Computed values

LaRhAuGe2 (P4/nmm) / DFT-r2SCAN / La-5d N(EF) per eV per La atom: 0.61 / La-4f N(EF) per eV per La atom: 0.094 / Rh-4d N(EF) per eV per Rh atom: 0.44 / Au-5d N(EF) per eV per Au atom: 0.10 / Ge-4s N(EF) per eV per Ge atom: 0.031 / Ge-4p N(EF) per eV per Ge atom: 0.40
ScRhPtGa (I-4m2) / DFT-r2SCAN / Sc-3d N(EF) per eV per Sc atom: 0.30 / Rh-4d N(EF) per eV per Rh atom: 0.19 / Pt-5d N(EF) per eV per Pt atom: 0.093 / Ga-4s N(EF) per eV per Ga atom: 0.024 / Ga-4p N(EF) per eV per Ga atom: 0.24
Ag2CdSnSe3S (Cm) / r2SCAN+rVV10 / Sn 5p PDOS per atom integrated over occupied states: 2.0 / Se 4p PDOS per atom integrated over occupied states: 4.8 / centre of gravity of the occupied Se 4p states with respect to the top of the valence band: -2.86 eV / S 3p PDOS per atom integrated over occupied states: 4.9 / centre of gravity of the occupied S 3p states with respect to the top of the valence band: -3.31 eV
TaRh8 (I4/mmm) / DFT-r2SCAN / small-sphere absorption in water over the 400–700 nm range: 9.0 μm²/μm³ / small-sphere absorption in water over the 700–1350 nm range: 2.1 μm²/μm³